DFT results

| compound | symmetry | functional | result |
|---|---|---|---|
| V6Ga2P | P-62m | r2SCAN | V 3d electron count per atom (filled states) 4.0; vanadium 3d band centre (filled states only, Fermi level at zero) -1.72 eV; Ga 4s electron count per atom (filled states) 1.2; gallium 4s band centre (filled states only, Fermi level at zero) -7.04 eV; Ga 4p electron count per atom (filled states) 2.6; gallium 4p band centre (filled states only, Fermi level at zero) -2.81 eV |
| TlPuBr6 | R-3 | r2SCAN+rVV10 | Tl 6s electron count per atom (filled states) 2.0; centroid of the occupied Tl 6s PDOS (E_VBM = 0) -3.38 eV; Tl 6p electron count per atom (filled states) 0.6; Pu 6d electron count per atom (filled states) 2.5; Pu 5f electron count per atom (filled states) 5.0; centroid of the occupied Pu 5f PDOS (E_VBM = 0) -1.29 eV |
| La4GeSiN | Cmcm | r2SCAN | La 5d electron count per atom (filled states) 1.8; lanthanum 5d band centre (filled states only, Fermi level at zero) -2.21 eV; La 4f electron count per atom (filled states) 0.2; lanthanum 4f band centre (filled states only, Fermi level at zero) -1.88 eV; Ge 4s electron count per atom (filled states) 1.4; germanium 4s band centre (filled states only, Fermi level at zero) -7.85 eV |
| C17H17N3Zn | C2/c | r2SCAN+rVV10 | C 2p electron count per atom (filled states) 2.8; centroid of the occupied C 2p PDOS (E_VBM = 0) -5.32 eV |
| C22H18Cu4I4N4S2 | P-1 | r2SCAN+rVV10 | C 2p electron count per atom (filled states) 2.7; centroid of the occupied C 2p PDOS (E_VBM = 0) -6.14 eV; S 3p electron count per atom (filled states) 3.8; centroid of the occupied S 3p PDOS (E_VBM = 0) -4.83 eV; I 5p electron count per atom (filled states) 5.5; centroid of the occupied I 5p PDOS (E_VBM = 0) -2.80 eV |
| CaLaCuAg | F-43m | r2SCAN | La 5d electron count per atom (filled states) 2.8; lanthanum 5d band centre (filled states only, Fermi level at zero) -1.63 eV; La 4f electron count per atom (filled states) 0.1; lanthanum 4f band centre (filled states only, Fermi level at zero) -1.73 eV; Cu 3d electron count per atom (filled states) 9.8; copper 3d band centre (filled states only, Fermi level at zero) -2.83 eV |
| Cu2Cr2O7 | Fdd2 | r2SCAN+U | Cu 3d electron count per atom (filled states) 9.2; centroid of the occupied Cu 3d PDOS (E_VBM = 0) -3.85 eV; Cr 3d electron count per atom (filled states) 3.9; centroid of the occupied Cr 3d PDOS (E_VBM = 0) -4.71 eV; O 2p electron count per atom (filled states) 4.8; centroid of the occupied O 2p PDOS (E_VBM = 0) -4.17 eV |
| CsBeUS4 | P21/m | r2SCAN+rVV10 | Cs 5p electron count per atom (filled states) 6.0; centroid of the occupied Cs 5p PDOS (E_VBM = 0) -7.96 eV; U 6d electron count per atom (filled states) 2.5; U 5f electron count per atom (filled states) 2.8; centroid of the occupied U 5f PDOS (E_VBM = 0) -1.17 eV; S 3p electron count per atom (filled states) 4.5 |
| Ca2Ag3GaGe4 | P-4m2 | r2SCAN | Ge 4s electron count per atom (filled states) 1.6; germanium 4s band centre (filled states only, Fermi level at zero) -8.55 eV; Ge 4p electron count per atom (filled states) 3.3; germanium 4p band centre (filled states only, Fermi level at zero) -3.05 eV |
| Cr4InGeC2 | P-6m2 | r2SCAN | Cr 3d electron count per atom (filled states) 5.0; chromium 3d band centre (filled states only, Fermi level at zero) -2.66 eV; In 5s electron count per atom (filled states) 1.1; indium 5s band centre (filled states only, Fermi level at zero) -5.96 eV; In 5p electron count per atom (filled states) 2.3; indium 5p band centre (filled states only, Fermi level at zero) -3.54 eV |
| C32H36N8O2Tl2 | P-1 | r2SCAN+rVV10 | O 2p electron count per atom (filled states) 4.9; centroid of the occupied O 2p PDOS (E_VBM = 0) -2.98 eV; N 2p electron count per atom (filled states) 3.3; centroid of the occupied N 2p PDOS (E_VBM = 0) -3.60 eV; H 1s electron count per atom (filled states) 0.7; centroid of the occupied H 1s PDOS (E_VBM = 0) -4.89 eV |
| Cs2UBr6 | Fm-3m | r2SCAN+U | Cs 5p electron count per atom (filled states) 6.0; centroid of the occupied Cs 5p PDOS (E_VBM = 0) -7.46 eV; U 6d electron count per atom (filled states) 2.3; U 5f electron count per atom (filled states) 2.8; centroid of the occupied U 5f PDOS (E_VBM = 0) -0.74 eV; Br 4p electron count per atom (filled states) 5.4 |
| CuSb(PO4)2 | P21/m | r2SCAN | Cu 3d electron count per atom (filled states) 9.2; centroid of the occupied Cu 3d PDOS (E_VBM = 0) -2.85 eV; Sb 5s electron count per atom (filled states) 1.3; centroid of the occupied Sb 5s PDOS (E_VBM = 0) -7.95 eV; Sb 5p electron count per atom (filled states) 1.2; centroid of the occupied Sb 5p PDOS (E_VBM = 0) -7.15 eV |
| K2OsO2(OH)4 | I4/mmm | r2SCAN | H 1s electron count per atom (filled states) 0.3; centroid of the occupied H 1s PDOS (E_VBM = 0) -8.57 eV |
| PdInTaO6 | P42nm | r2SCAN | Ta 5d electron count per atom (filled states) 2.3; centroid of the occupied Ta 5d PDOS (E_VBM = 0) -4.08 eV; O 2p electron count per atom (filled states) 4.9; centroid of the occupied O 2p PDOS (E_VBM = 0) -2.89 eV |
| C10H12N2O5S | P21 | r2SCAN+rVV10 | N 2p electron count per atom (filled states) 4.0; centroid of the occupied N 2p PDOS (E_VBM = 0) -4.96 eV; S 3p electron count per atom (filled states) 1.6; centroid of the occupied S 3p PDOS (E_VBM = 0) -7.14 eV |
| SrCaGaGeN | P21/m | r2SCAN | Ge 4p electron count per atom (filled states) 3.6; centroid of the occupied Ge 4p PDOS (E_VBM = 0) -2.00 eV; N 2p electron count per atom (filled states) 4.6; centroid of the occupied N 2p PDOS (E_VBM = 0) -2.79 eV |
| K2W3O9(TeO3) | P21/c | r2SCAN | Te 5p electron count per atom (filled states) 1.8; centroid of the occupied Te 5p PDOS (E_VBM = 0) -3.79 eV; O 2p electron count per atom (filled states) 4.9; centroid of the occupied O 2p PDOS (E_VBM = 0) -2.54 eV |
| Y8BiAs3Te4 | R-3m | r2SCAN+rVV10 | Y 4d electron count per atom (filled states) 2.1; Bi 6s electron count per atom (filled states) 1.5; bismuth 6s band centre (filled states only, Fermi level at zero) -11.59 eV; Bi 6p electron count per atom (filled states) 3.8; bismuth 6p band centre (filled states only, Fermi level at zero) -2.94 eV; As 4s electron count per atom (filled states) 1.5 |
| Ti4Mn3Ir | Pmmm | r2SCAN | Ti 3d electron count per atom (filled states) 2.9; titanium 3d band centre (filled states only, Fermi level at zero) -1.98 eV; Mn 3d electron count per atom (filled states) 6.0; manganese 3d band centre (filled states only, Fermi level at zero) -1.67 eV; Ir 5d electron count per atom (filled states) 7.9; iridium 5d band centre (filled states only, Fermi level at zero) -3.80 eV |
| Ba2InPbP | P21/m | r2SCAN+rVV10 | Ba 5p electron count per atom (filled states) 6.0; barium 5p band centre (filled states only, Fermi level at zero) -13.83 eV; In 5s electron count per atom (filled states) 1.2; indium 5s band centre (filled states only, Fermi level at zero) -5.88 eV; In 5p electron count per atom (filled states) 2.1; Pb 6s electron count per atom (filled states) 1.6 |
| NbPd5Pt6 | Immm | r2SCAN | Nb 4d electron count per atom (filled states) 3.9; niobium 4d band centre (filled states only, Fermi level at zero) -3.65 eV; Pd 4d electron count per atom (filled states) 9.2; palladium 4d band centre (filled states only, Fermi level at zero) -2.82 eV; Pt 5d electron count per atom (filled states) 8.9; platinum 5d band centre (filled states only, Fermi level at zero) -3.31 eV |
| RbNiI3 | P63/mmc | r2SCAN+U+rVV10 | Rb 4p electron count per atom (filled states) 6.0; centroid of the occupied Rb 4p PDOS (E_VBM = 0) -10.59 eV; Ni 3d electron count per atom (filled states) 8.5; centroid of the occupied Ni 3d PDOS (E_VBM = 0) -3.81 eV; I 5p electron count per atom (filled states) 5.5; centroid of the occupied I 5p PDOS (E_VBM = 0) -1.76 eV |
| Hf2TaGe6 | C222 | r2SCAN | Ge 4p electron count per atom (filled states) 2.7; germanium 4p band centre (filled states only, Fermi level at zero) -3.57 eV |